Computed values

Formula; Space group; Case; Method; Calculated E_gap [eV]; experimental value
SrO (strontium monoxide); P63/mmc; starting from the wurtzite structure; HSE06@PBE; 4.22; SrO (Fm-3m): band gap = 5.8 eV